When Ag replacing Si (AgSi) in zinc-blende SiGe (space group F4̄3m, #216) (ordered alloy, total magnetic moment 2 μB for q = +1 and 1 μB for q = 0) is calculated with HSE (remark: the spin is unsure; from an extrapolated curve; such barriers missed their lab check, and real ones can be far lower), the classical capture barrier from the configuration-coordinate curves (hole capture at charge 0) is 0.08 eV.

When a Si atom (bonded to 4 O at 1.60 to 1.75 Å; 2.5 Å from the defect's centre; 4.6 Å into the amorphous SiO2 from the interface at the Si face (0001) of 4H-SiC) at an O vacancy (charge +2; 5.4 Å into the amorphous SiO2 from the interface at the C face (000-1) of 4H-SiC) in a stack of nitrided SiO₂ on the (0001) and (000-1) faces of 4H-SiC is calculated with PBEsol ΔSCF on HSE06 geometries (remark: atoms' shifts narrowly missed their lab check; one small model of the interface; not converged with the cell's size; the frozen core made Si's shifts 12% too large in test molecules), the core-level Si 2p binding-energy shift (relative to the same atom without the defect) is 1.20 eV, the initial-state part of the Si 2p shift (relative to the same atom without the defect) is 1.33 eV and the final-state (screening) part of the Si 2p shift (relative to the same atom without the defect) is -0.13 eV.

When the third transition state in the aqueous cleavage of the Si-Si bond of SiF2-Si on an edge of a ten-atom cage cut from silicon and capped with H, as on a (100) face (a cluster model of silicon) by OH⁻ with N(CH3)4⁺ (3 further explicit waters, etchant at 1 mol/L, its parts already together, associative path; at this point: H transfer) is calculated with B3LYP-D4/C-PCM, the Si-Si distance (bond to the leaving group) is 4.185 Å and the magnitude of the imaginary frequency is 683 cm-1.

We ran RPBE on r²SCAN geometries on vacancy-mediated migration of K in NiAl (space group Pm3̄m, #221) (Ni-substitutional, in a pair with V_Ni, rich limits at Δμi = 0 or zero vacancy formation energy, whichever is reached first, without other compounds) (remark: the same calculation in r2SCAN missed its lab check; may not be converged with the cell's size; an upper bound; diffusion in real samples may be far faster) and found that its activation energy of diffusion with equilibrium vacancies (Ni-rich) is 3.24 eV and its activation energy of diffusion with equilibrium vacancies (Al-rich) is 2.20 eV.

We ran RPBE on rescaled rev-vdW-DF2 geometries on an adatom of phosphorus on the (101̄1)-oriented ruthenium surface (P coverage 1.5 atoms/nm², lowest-energy site) (remark: the same calculation in rev-vdW-DF2 missed its lab check on pure metals) and found that its adsorption energy (P taken from gaseous PH3 minus 3/2 H2, negative if exothermic) is -2.52 eV.

When one impact of a neutral 50 eV Ar atom on aminated monoclinic HfO2(001), with 3.8 bridging NH2 and 3.8 bridging OH per nm², after adding 3.8 HF per nm² (normal incidence, impact parameter 0.12 Å to F (0.3 Å above the top) and 1.94 Å to Hf (0.8 Å below the top), slab at 0 K, at the instant of peak force on the projectile) is calculated with RPBE on r²SCAN geometries (remark: not checked against measurements; one trajectory, not a mean), the potential energy (relative to the slab at rest and the projectile far away) is 18.41 eV.

When an In atom (bonded to 5 O; 2.85 Å from the defect) at interstitial H (charge -1; as a hydroxyl; nearest metals In at 2.5 Å, Ga at 2.7 Å, In at 2.8 Å, In at 2.8 Å and In at 3.1 Å) in amorphous oxide of In and Ga in the atomic ratio 3:1 is calculated with r²SCAN (remark: not checked against measurements; a learned potential made the glass; metals trap two of the electrons, and in HSE06 such forms are almost never as stable as charge +1; without the cell's charged background, about 0.2 eV higher per unit of positive charge; with the core hole its sign may differ), the initial-state In 1s binding-energy shift (relative to its element's mean in the defect-free film) is -0.12 eV and the initial-state In 1s binding-energy shift (relative to the same atom without the defect) is 0.07 eV.

When bond scission in SiH₃Cl* yielding SiH₃* + Cl* on Si-terminated NiSi₂(111) after adsorption of an additional 15.6 Si atoms nm⁻² (surface cell area 1.15 nm²) is calculated with optB88-vdW//rev-vdW-DF2 (remark: the same calculation in rev-vdW-DF2 missed its lab check on clean surfaces' barriers), the activation barrier from the adsorbed reactant is 0.75 eV, the energy of the transition state relative to the gas-phase reactant is 0.43 eV and the energy of the transition state less that on the clean surface, both relative to the gas is 0.18 eV.

When the reaction O-Ta(NMe2)4* → O-Ta(NMe2)2(NMeCH2)* + HNMe2 (hydrogen transfer between ligands; following O-H* + Ta(NMe2)5 → O-Ta(NMe2)4* + HNMe2; the grafted Ta is bonded to one O of the surface) on α-cristobalite SiO2(101) with 4.9 single silanols per nm² (1.63 nm² cell) is calculated with r²SCAN+rVV10 (remark: not checked against measurements; a lower path may exist), the activation barrier is 1.59 eV and the reverse barrier (from the adsorbed products) is 0.75 eV.

We ran HSE on Sn replacing Ga (SnGa) in GaAlSb₂ (space group P4̄m2, #115) (chemically ordered alloy) (remark: this method missed its lab check) and found that its highest stable charge is 1 e and its lowest stable charge is 0.00 e.

We ran rev-vdW-DF2 on the reaction Cu(P(CH3)3)Cp(g) + 1/2 Al(C2H5)3(g) → Cu(s) + 1/2 Al(C2H5)2Cp(g) + 1/2 CpH(g) + P(CH3)3(g) + 1/2 C2H4(g) (remark: this method missed its lab check, putting depositions too far uphill) and found that its electronic reaction energy is -0.07 eV, its reaction free energy with each gas at 1 bar (200 °C) is -0.73 eV, its reaction free energy with each gas at 1 bar (300 °C) is -0.85 eV and its reaction free energy with each gas at 1 bar (400 °C) is -0.97 eV.

We ran PBE0-D3(BJ) on r²SCAN+rVV10 geometries on the reaction Ge-Se + HF → Ge-F + H-Se of one molecule with one Ge-Se bond in vitreous GeSe₂ (on average for 3 bonds taken as representative) (remark: barely checked against measurements; a learned potential made the glass; probably about 0.2 eV too low, to judge by coupled cluster on molecules; a higher saddle may lie on the way; at some sites it includes a lasting rearrangement of the glass) and found that its transition-state energy (relative to the free gas and the empty glass) is 1.17 eV.